DFT results

1. Mo at the (11-24)[1-100] symmetric tilt grain boundary in hcp Ru, one solute atom per 0.65 nm²: RPBE (remark: the same calculation in r2SCAN missed its lab check) solute binding energy at the most stable site relative to a substitutional site in bulk Ru, negative if bound -0.13 eV